When C8 K5 N8 Nb1 [I4̄, tetragonal] is calculated with r²SCAN, the crystallographic density D_x is 2.14 g/cm³.
We ran r²SCAN on Bi1 Cu1 O5 Ru1 [C2/c, monoclinic] and found that its crystallographic density D_x is 7.20 g/cm³.
We ran r²SCAN on Na2 Sn4 Sr1 [C2/c, monoclinic] and found that its crystallographic density D_x is 4.76 g/cm³.
When Ga1 In2 Te4 [I4̄2m, tetragonal] is calculated with r2SCAN+rVV10 (remark: elastically unstable), the crystallographic density D_x is 5.56 g/cm³.
When HfCoPt6 [P4/mmm] is calculated with r²SCAN, the crystallographic density D_x is 19 g/cm³.
When C1 Co1 Mg1 Ni2 [P4/mmm, tetragonal] is calculated with r²SCAN, the crystallographic density D_x is 6.49 g/cm³.
When Ag5 Se1 Te2 [C2/c, monoclinic] is calculated with r2SCAN+rVV10, the crystallographic density D_x is 7.20 g/cm³.
We ran r²SCAN on Ce1 Mg1 Sn2 [I4̄2m, tetragonal] and found that its crystallographic density D_x is 6.25 g/cm³.
We ran r²SCAN on YGeF7 [P21] and found that its crystallographic density D_x is 4.08 g/cm³.
We ran r²SCAN on Ag2 O9 Ti4 [C2/m, monoclinic] and found that its crystallographic density D_x is 4.92 g/cm³.
When Mg1 Ni1 Pd6 [P4/mmm, tetragonal] is calculated with r²SCAN, the crystallographic density D_x is 10.3 g/cm³.
We ran r2SCAN+U on F5 Ga1 Mn1 [Immm, orthorhombic] and found that its crystallographic density D_x is 3.97 g/cm³. In experiments on F5 Ga1 Mn1 (α, MnCrF5 type, Cmmm), the density is 4.09 g/cm³ (297 K).
We ran r²SCAN on K1 O6 Te2 [C2/m, monoclinic] and found that its crystallographic density D_x is 4.94 g/cm³.
When Ba2 Ni1 Pd3 Sn4 [P4̄m2, tetragonal] is calculated with r²SCAN, the crystallographic density D_x is 7.78 g/cm³.
We ran r²SCAN on Au1 Sn3 Sr2 [Fmmm, orthorhombic] and found that its crystallographic density D_x is 6.56 g/cm³.
When Cr1 S2 Se4 V2 [P3m1, trigonal] is calculated with r2SCAN+rVV10, the crystallographic density D_x is 4.88 g/cm³.
When In7 Si1 Sr2 [P4̄m2, tetragonal] is calculated with r²SCAN, the crystallographic density D_x is 5.90 g/cm³.
When Cu1 Sn4 Sr2 Zn3 [P4̄m2, tetragonal] is calculated with r²SCAN, the crystallographic density D_x is 6.35 g/cm³.
We ran r2SCAN+U on Bi1 Mn6 O12 P1 [F4̄3m, cubic] and found that its crystallographic density D_x is 5.53 g/cm³.
We ran r²SCAN on Ir1 O8 Sr1 V2 [P3̄m1, trigonal] and found that its crystallographic density D_x is 4.79 g/cm³.
When Ti2Fe [I4/mmm] is calculated with r²SCAN, the crystallographic density D_x is 5.81 g/cm³.
When As3 Au1 Pt4 Sr2 [P4̄m2, tetragonal] is calculated with r²SCAN, the crystallographic density D_x is 11.2 g/cm³.
When Ba3 In1 O9 Rh2 [P6₃/mmc, hexagonal] is calculated with r²SCAN (remark: elastically unstable), the crystallographic density D_x is 6.88 g/cm³.
When Ga2Al4O8(O2) [Pnnm] is calculated with r²SCAN, the crystallographic density D_x is 3.52 g/cm³.
We ran r²SCAN on Bi1 O6 Sr3 [R3̄, rhombohedral] and found that its crystallographic density D_x is 5.73 g/cm³.
When Cu3 Ir4 O12 [Im3̄, cubic] is calculated with r²SCAN, the crystallographic density D_x is 9.55 g/cm³.
When Ag3 F7 Ni1 [C2/m, monoclinic] is calculated with r2SCAN+U, the crystallographic density D_x is 5.80 g/cm³.
When Ba2Ni [C2/m] is calculated with r2SCAN+rVV10 (remark: elastically unstable), the crystallographic density D_x is 4.25 g/cm³.
We ran r²SCAN on Au1 Hf2 Ir1 [P4/mmm, tetragonal] (remark: elastically unstable) and found that its crystallographic density D_x is 16.9 g/cm³.
When Ag3MnF8 [C222] is calculated with r2SCAN+U (remark: elastically unstable), the crystallographic density D_x is 4.40 g/cm³.
We ran r2SCAN+rVV10 on Ag1 Sr1 Te3 V1 [P2₁/m, monoclinic] and found that its crystallographic density D_x is 6.37 g/cm³.
We ran r2SCAN+rVV10 on Ba1 Se4 Si1 Sn1 [P2₁/m, monoclinic] and found that its crystallographic density D_x is 4.98 g/cm³.